HSE06, as a correction to r2SCAN run on K2Ra2BaO4 (space group Cm), (010) surface finished: EA (HSE06) = 1.34 eV, HSE06 ionization potential of the most stable surface = 3.39 eV
HSE06, with the vacuum from r2SCAN run on Ba2SrTi2O7(001) surface (space group P4/nmm) finished: EA (HSE06) = 0.54 eV, HSE06 ionization potential of the most stable surface = 3.90 eV
HSE06, as a correction to r2SCAN run on Gd2TiO5 (space group P21/c), (100) surface (remark: about 0.8 eV more on a face of like energy) finished: EA (HSE06) = 1.60 eV, IP_HSE06 = 7.20 eV
HSE06, as a correction to r2SCAN run on alpha-strontium metatantalate(201) surface finished: EA (HSE06) = 2.38 eV, IP_HSE06 = 7.21 eV
HSE06, as a correction to r2SCAN run on LiBa2Mg2Al5N8(100) surface (space group P-1) (remark: about 1.7 eV more on a face of like energy) finished: EA (HSE06) = -0.96 eV, HSE06 ionization potential of the most stable surface = 2.64 eV
HSE06, as a correction to r2SCAN run on zinc tantalate(131) surface (space group Pbcn) finished: EA (HSE06) = 3.79 eV, IP_HSE06 = 8.54 eV